Simulation summary

According to r²SCAN+rVV10, Mg3PoSe2 (space group Cc, #9) has a number of electrons in occupied 6p states per Po atom of 5.3, a Po 6p-band center vs. VBM (occupied states) of -1.13 eV, a number of electrons in occupied 4p states per Se atom of 5.4 and a Se 4p-band center vs. VBM (occupied states) of -2.23 eV.

According to r²SCAN+rVV10, Cs2HF (space group R-3m, #166) has a number of electrons in occupied 5p states per Cs atom of 5.9, a Cs 5p-band center vs. VBM (occupied states) of -7.90 eV, a number of electrons in occupied 1s states per H atom of 1.6, a H 1s-band center vs. VBM (occupied states) of -0.09 eV, a number of electrons in occupied 2p states per F atom of 5.8 and a F 2p-band center vs. VBM (occupied states) of -3.03 eV.

According to r²SCAN+U, CoFe5(PO4)6 (space group R3, #146) has a number of electrons in occupied 3d states per Co atom of 6.8, a Co 3d-band center vs. VBM (occupied states) of -4.58 eV, a number of electrons in occupied 3d states per Fe atom of 5.6, a Fe 3d-band center vs. VBM (occupied states) of -5.94 eV, a number of electrons in occupied 3p states per P atom of 1.0 and a P 3p-band center vs. VBM (occupied states) of -5.15 eV.

According to r²SCAN+U+rVV10, KNiRhBr6 (space group P312, #149) has a number of electrons in occupied 3p states per K atom of 6.0, a K 3p-band center vs. VBM (occupied states) of -12.69 eV, a number of electrons in occupied 3d states per Ni atom of 8.3, a Ni 3d-band center vs. VBM (occupied states) of -3.64 eV, a number of electrons in occupied 4d states per Rh atom of 7.8 and a Rh 4d-band center vs. VBM (occupied states) of -1.94 eV.

According to DFT-r2SCAN, V5W2Cr (space group I4/mmm, #139) has a number of electrons in occupied 3d states per V atom of 3.9, a centroid of the occupied V 3d PDOS (E_F = 0) of -1.49 eV, a number of electrons in occupied 5d states per W atom of 5.1, a centroid of the occupied W 5d PDOS (E_F = 0) of -2.24 eV, a number of electrons in occupied 3d states per Cr atom of 5.1 and a centroid of the occupied Cr 3d PDOS (E_F = 0) of -1.61 eV.

At the DFT-r2SCAN level, SrMg8Rh4 (space group I4/mmm) shows a number of electrons in occupied 4d states per Rh atom of 8.9 and a centroid of the occupied Rh 4d PDOS (E_F = 0) of -1.88 eV.

At the DFT-r2SCAN level, Pt9InGa2 (space group P4/mmm, #123) shows a number of electrons in occupied 4s states per Ga atom of 1.3, a centroid of the occupied Ga 4s PDOS (E_F = 0) of -6.69 eV, a number of electrons in occupied 4p states per Ga atom of 2.1 and a centroid of the occupied Ga 4p PDOS (E_F = 0) of -4.94 eV.

At the r²SCAN+U+rVV10 level, C2H9MnNO7P2 (space group Cc, #9) shows a number of electrons in occupied 2p states per C atom of 3.2, a C 2p-band center vs. VBM (occupied states) of -5.97 eV, a number of electrons in occupied 3p states per P atom of 1.2, a P 3p-band center vs. VBM (occupied states) of -6.08 eV, a number of electrons in occupied 2p states per O atom of 5.1 and an O 2p-band center vs. VBM (occupied states) of -4.04 eV.

At the DFT-r2SCAN level, TiPd5In2 (space group I4/mmm, #139) shows a number of electrons in occupied 5p states per In atom of 2.2 and a centroid of the occupied In 5p PDOS (E_F = 0) of -4.09 eV.

According to DFT-r2SCAN, Sc2Au4ZnAl (space group R-3m, #166) has a number of electrons in occupied 3p states per Al atom of 2.7 and a centroid of the occupied Al 3p PDOS (E_F = 0) of -3.76 eV.

According to DFT-r2SCAN, LaMgPt2 (space group R-3m, #166) has a number of electrons in occupied 5d states per La atom of 2.1, a centroid of the occupied La 5d PDOS (E_F = 0) of -2.73 eV, a number of electrons in occupied 4f states per La atom of 0.2, a centroid of the occupied La 4f PDOS (E_F = 0) of -2.20 eV, a number of electrons in occupied 5d states per Pt atom of 9.2 and a centroid of the occupied Pt 5d PDOS (E_F = 0) of -3.03 eV.

At the DFT-r2SCAN level, Ca2OsO6 (space group P4_2/mnm, #136) shows a number of electrons in occupied 5d states per Os atom of 4.6, an Os 5d-band center vs. VBM (occupied states) of -5.78 eV, a number of electrons in occupied 2p states per O atom of 4.9 and an O 2p-band center vs. VBM (occupied states) of -2.33 eV.

At the DFT-r2SCAN level, K3NaTc2O8 (space group C2/m, #12) shows a number of electrons in occupied 3p states per K atom of 6.0, a K 3p-band center vs. VBM (occupied states) of -14.41 eV, a number of electrons in occupied 4d states per Tc atom of 4.5, a Tc 4d-band center vs. VBM (occupied states) of -6.76 eV, a number of electrons in occupied 2p states per O atom of 4.8 and an O 2p-band center vs. VBM (occupied states) of -4.90 eV.

According to DFT-r2SCAN, Ca2Pt2Zn3Ga (space group Cm, #8) has a number of electrons in occupied 4p states per Ga atom of 2.8 and a centroid of the occupied Ga 4p PDOS (E_F = 0) of -2.89 eV.

At the r²SCAN+rVV10 level, MgSO4·11H2O (space group P-1) shows a number of electrons in occupied 1s states per H atom of 0.4, a H 1s-band center vs. VBM (occupied states) of -6.27 eV, a number of electrons in occupied 3p states per S atom of 1.2, a S 3p-band center vs. VBM (occupied states) of -5.63 eV, a number of electrons in occupied 2p states per O atom of 5.0 and an O 2p-band center vs. VBM (occupied states) of -2.96 eV.

According to r²SCAN+rVV10, Cs2LiSbBr6 (space group Fm-3m, #225) has a number of electrons in occupied 5p states per Cs atom of 6.0, a Cs 5p-band center vs. VBM (occupied states) of -7.24 eV, a number of electrons in occupied 5s states per Sb atom of 2.0, a Sb 5s-band center vs. VBM (occupied states) of -7.52 eV, a number of electrons in occupied 5p states per Sb atom of 2.1 and a number of electrons in occupied 4p states per Br atom of 5.6.

According to r²SCAN+rVV10, ZrTeS (space group C2/m) has a number of electrons in occupied 4d states per Zr atom of 2.7, a number of electrons in occupied 5s states per Te atom of 1.8, a centroid of the occupied Te 5s PDOS (E_F = 0) of -10.97 eV, a number of electrons in occupied 5p states per Te atom of 4.4, a centroid of the occupied Te 5p PDOS (E_F = 0) of -2.40 eV and a number of electrons in occupied 3p states per S atom of 4.6.

According to r²SCAN+rVV10, C6H16Cl2CuN8O2S2 (space group P2_1/c, #14) has a number of electrons in occupied 3p states per Cl atom of 5.7 and a Cl 3p-band center vs. VBM (occupied states) of -1.33 eV.

At the DFT-r2SCAN level, SrIr2Zn5 (space group Immm, #71) shows a number of electrons in occupied 5d states per Ir atom of 8.7, a centroid of the occupied Ir 5d PDOS (E_F = 0) of -2.40 eV, a number of electrons in occupied 3d states per Zn atom of 10 and a centroid of the occupied Zn 3d PDOS (E_F = 0) of -7.18 eV.

At the DFT-r2SCAN level, B2 HoRh shows a number of electrons in occupied 5d states per Ho atom of 2.0, a centroid of the occupied Ho 5d PDOS (E_F = 0) of -2.70 eV, a number of electrons in occupied 4d states per Rh atom of 8.4 and a centroid of the occupied Rh 4d PDOS (E_F = 0) of -2.59 eV.

According to r²SCAN+rVV10, RuIrSb6 (space group C2/m, #12) has a number of electrons in occupied 5p states per Sb atom of 3.2 and a centroid of the occupied Sb 5p PDOS (E_F = 0) of -2.77 eV.

At the r²SCAN+rVV10 level, Cs4PaU3S12 (space group Im-3m, #229) shows a number of electrons in occupied 5f states per U atom of 2.8, a U 5f-band center vs. VBM (occupied states) of -1.06 eV, a number of electrons in occupied 3p states per S atom of 4.5 and a S 3p-band center vs. VBM (occupied states) of -1.93 eV.

According to DFT-r2SCAN, V5FeRu4 (space group P4/mmm, #123) has a number of electrons in occupied 3d states per V atom of 3.8, a centroid of the occupied V 3d PDOS (E_F = 0) of -2.59 eV, a number of electrons in occupied 3d states per Fe atom of 6.7, a centroid of the occupied Fe 3d PDOS (E_F = 0) of -2.76 eV, a number of electrons in occupied 4d states per Ru atom of 7.3 and a centroid of the occupied Ru 4d PDOS (E_F = 0) of -3.57 eV.

At the r²SCAN+rVV10 level, Sr2CaPbBr8 (space group P2/m, #10) shows a number of electrons in occupied 6s states per Pb atom of 2.0, a Pb 6s-band center vs. VBM (occupied states) of -6.27 eV, a number of electrons in occupied 6p states per Pb atom of 1.3, a number of electrons in occupied 4p states per Br atom of 5.7 and a Br 4p-band center vs. VBM (occupied states) of -1.51 eV.